Calculated properties

Compound, Symmetry, System, measured, Functional, Result
Cd2P2Se6, R-3, -, "density 5.2 g/cm³ (rhombohedral, calculated from X-ray cell)", r2SCAN+D4, calculated density 5.04 g/cm3; energy relative to competing phases -84 meV per atom
LuNi2Al5, Immm, -, -, DFT-PBE, calculated density 5.49 g/cm3; energy relative to competing phases 31 meV per atom; E_coh 4.39 eV per atom; N(EF) 0.30 per eV per atom
Ti2Ta3WOs4, R-3m, -, -, DFT-PBE, calculated density 16.61 g/cm3; energy relative to competing phases -4 meV per atom; E_coh 8.16 eV per atom; N(EF) 0.25 per eV per atom
Eu(OH)Cl, P3m1, -, -, r2SCAN+rVV10, calculated density 4.91 g/cm3; energy relative to competing phases 35 meV per atom; E_coh 4.53 eV per atom
CoZnGa3, R-3m, -, -, DFT-r2SCAN, calculated density 6.68 g/cm3; energy relative to competing phases 79 meV per atom; E_coh 3.02 eV per atom; N(EF) 0.50 per eV per atom
CdMn2O3, Imm2, -, -, r2SCAN+U, calculated density 5.26 g/cm3; energy relative to competing phases 45 meV per atom
Na6PdI8, I4/mmm, spin polarization neglected, -, r2SCAN+rVV10, calculated density 4.19 g/cm3; E_coh 2.72 eV per atom
Pb3TiO5, P1, -, -, r2SCAN+rVV10, calculated density 7.95 g/cm3; energy relative to competing phases 53 meV per atom; E_coh 5.12 eV per atom